First-principles data

Within DD-PBE0 on HSE06 geometries, the complex formed by a La dopant on a Hf site and a W dopant on a Hf site in m-hafnium(IV) oxide (charge +2, spin 1/2, about C1 symmetry, nucleus: La with 7 O at 2.30 to 2.42 Å, part of the defect, 4.38 Å from the atom with the most spin) (remark: the isotropic part lacks core polarization) is found to have an A_iso(¹³⁹La) of 111 MHz and a ¹³⁹La dipolar hyperfine term A_dip (A∥ = A_iso + 2A_dip) of 36.2 MHz.

A surface Cu atom (bonded to 8 Cu, and to Cl of the adsorbate; level with the adsorbate-free surface's top heavy atom; one of 6 alike) beside the adsorbed product of the step WCl5 → WCl4* + Cl* on Cu(100) (clean surface) (0.99 nm⁻² coverage) was studied in RPBE ΔSCF on r2SCAN+rVV10 geometries (remark: its lab check passed, but had no case like this; may be in another magnetic state; the product may have lower forms), where its Cu 2p3/2 binding energy (referenced to the Fermi level, calibrated to one measured line) equals 932.35 eV and its Cu 2p3/2 relative binding energy (substrate line set to zero) equals -0.46 eV.

Within harmonic transition-state theory on r2SCAN+rVV10//rev-vdW-DF2, the reaction Ru(tmm)(CO)3* + O* → Ru(tmm)(CO)2* + CO2* on Ru(10-15) precovered with 8.9 O per nm² (1.69 nm² cell, tmm: trimethylenemethane) (remark: the same calculation in rev-vdW-DF2 missed its lab check on clean surfaces' barriers; the layer rearranges into a higher form than its reference, and a lower one may exist; an adsorbed state may be short-lived; the layer rearranges into a lower form than its reference; the layer has a lower arrangement that the search missed; the barrier may be far too high, as the path may not begin at the reactant's lowest pose; the search may have missed a lower arrangement of the layer; the barrier may be too low, as DFT didn't follow the whole path; DFT didn't follow the whole path; may be too fast, as any rise to the separated fragments isn't counted) is found to have a log10 of the forward rate constant in site⁻¹ s⁻¹ at 200 °C and unit coverages of -4.9, a log10 of the forward rate constant in site⁻¹ s⁻¹ at 300 °C and unit coverages of -1.8 and a log10 of the forward rate constant in site⁻¹ s⁻¹ at 400 °C and unit coverages of 0.4.

An O atom (bonded to 4 In at 2.20 to 2.31 Å) in In2O3 (amorphous) (defect-free quenched configuration #6) was studied in r2SCAN with semicore states (remark: such values missed their lab check; a learned potential made the glass), where its nuclear quadrupole coupling constant C_Q of ¹⁷O equals 1.95 MHz.

An O atom (neighbours Ga at 1.93 Å (which has 4 O), Zn at 2.02 Å (4 O), Zn at 2.02 Å (4 O), In at 2.11 Å (4 O); 3.98 Å from the defect) at an O vacancy (charge 0; the missing O was bonded to 1 In, 2 Ga and 1 Zn; nearest metals In at 1.6 Å, Ga at 2.0 Å, Zn at 2.1 Å, Ga at 2.2 Å and Zn at 3.6 Å) in amorphous In-Ga-Zn oxide (In:Ga:Zn = 1:3:2) (1 eV broadening, energy scale calibrated to ZnO's measured peak) was studied in LAK with a full core hole on r2SCAN geometries (remark: not checked against measurements; a learned potential made the glass), where its O K-edge absorption intensity at the top of peak 1 of 4 (as a cross section) equals 0.89 Mb, its O K-edge absorption cross section at the 2nd of 4 peaks equals 1.02 Mb, its oxygen K-edge X-ray absorption cross section at peak 3 of 4 equals 0.67 Mb and its σ_peak (O K-edge, peak 4 of 4) equals 0.53 Mb.

Within PBEsol on HSE06 geometries, Si on Al's site next to Ti on Al's site in wurtzite AlN (P63mc) (charge 0, spin 1, about C1 symmetry, nucleus: Al with 4 N at 1.83 to 1.91 Å, 3.14 Å from the atom with the most spin) (remark: the isotropic part lacks core polarization) is found to have a ²⁷Al isotropic hyperfine coupling constant of 6.46 MHz and a ²⁷Al dipolar hyperfine coupling b (A∥ = a_iso + 2b) of 0.57 MHz.

Within rev-vdW-DF2//r2SCAN+rVV10, the etch step (*Si)(*SiH)2SiF + HF(g) + NH3(g) → (*SiH)2SiF2 + *SiH + NH3(g) (HF breaking the Si-Si back bond, with NH3 as the proton's relay) on (110) surface of silicon with every outermost atom terminated by a single hydrogen atom (1.25 nm² surface cell) (remark: r2SCAN+rVV10 missed its lab check on barriers; the saddle may be that of another motion) is found to have an E_act (adsorbed reactants → TS) of 1.16 eV, a transition state energy ETS referenced to the free reactants of 0.21 eV, a ΔE‡_rev (adsorbed products → TS) of 1.29 eV and an effective activation energy Ea,eff (largest rise from any state to any subsequent state, desorption included) of 1.16 eV.

Si-C bond cleavage of the SiF3-CH2Cl cluster by F⁻ in aqueous solution (pristine or plasma-exposed low-k film model) (microsolvated by 3 extra waters, 1 mol/L etchant, associative route) was studied in DLPNO-CCSD(T)/CBS//B3LYP-D4 plus ωB97M-V/SMD solvation (remark: this method missed its lab check; the change with temperature is unreliable), where its log10 of the Eyring rate constant per bond (s⁻¹) at 80 °C and 1 M etchant equals -5.6.

Within r2SCAN+rVV10 on rev-vdW-DF2 geometries, an ordered monolayer of the aminosilane C15H35NOSi (O-H* + R-SiMe2(NMe2) → O-SiMe2R* + HNMe2, R = 11-hydroxyundecyl) on β-Si3N4(0001) with 6.0 OH and 6.0 NH per nm² (2 molecules per nm², 1 per cell) (remark: not checked against measurements; the uncoated surface has a lower, rebuilt form) is found to have a reaction energy per molecule relative to the uncoated surface and gas-phase molecules (negative = favorable) of -1.62 eV.

Within DFT (r2SCAN), a Ga atom (with a share of the trapped electrons; neighbours O at 1.90, 1.91 and 1.93 Å; nearest metal In at 2.68 Å; 3.85 Å from the defect) at interstitial H (charge -1; as a hydroxyl; nearest metals Ga at 2.5 Å, In at 2.7 Å, In at 2.8 Å, In at 3.2 Å and Ga at 3.2 Å) in amorphous In-Ga-Zn oxide (In:Ga:Zn = 1:4:1) (remark: such values missed their lab check; a learned potential made the glass; metals trap two of the electrons, and in HSE06 such forms are almost never as stable as charge +1) is found to have a ⁷¹Ga quadrupole coupling constant (C_Q) of -20.0 MHz and a quadrupolar asymmetry of 0.27.

Si on O's site in cubic Sc2O3 (Ia-3) was studied in hybrid DFT (HSE06), where its r_min(Si–O), charge state q = +6 equals 1.61 Å, its off-centre displacement of the Si atom at charge +6 equals 2.69 Å, its r_min(Si–O), charge state q = +4 equals 1.66 Å, its off-centre displacement of the Si atom at charge +4 equals 2.13 Å, its r_min(Si–O), charge state q = +3 equals 1.66 Å and its off-centre displacement of the Si atom at charge +3 equals 2.21 Å.

the oxygen vacancy with an added hydrogen atom near the interface of Al2SiO5 deposited on GaN(0001) (1.1 Å inside the a-Al2SiO5 layer, measured from interface 2 with the N-face (000-1) of GaN) was studied in hybrid DFT (HSE06) (remark: one site in one model; the passivant doesn't stay bonded at the defect; includes a wider rearrangement of the stack; its depth differs with its charge; this method missed its lab check), where its Et − Ev (+3/+1), GaN equals 2.40 eV.